{"compound": "ordered Sc0.5Al0.5N", "space_group": "P3m1", "system": "(11-20)-oriented surface, d_slab = 10.0 Å", "method": "DFT (PBE)", "calculated E_gap [eV]": 2.35}
{"compound": "InGaAlPAs2", "space_group": "Pm", "method": "DFT (PBEsol)", "ΔH_f [eV/atom]": -0.32}
{"compound": "ordered MoS0.5Se1.5", "space_group": "P3m1", "system": "point defect Se(Mo)^{0} (next to 3 S and 3 Se), 24-atom host supercell", "method": "PBE+rVV10L", "calculated largest spacing between adjacent energy levels near the Fermi level [eV]": 0.325, "calculated ε(lowest unoccupied) − ε(highest occupied) [eV]": 0.000}
{"compound": "L1₂-ordered AgPt3", "system": "(111)-oriented surface, d_slab = 6.8 Å", "method": "RPBE", "calculated E_gap [eV]": 0.00}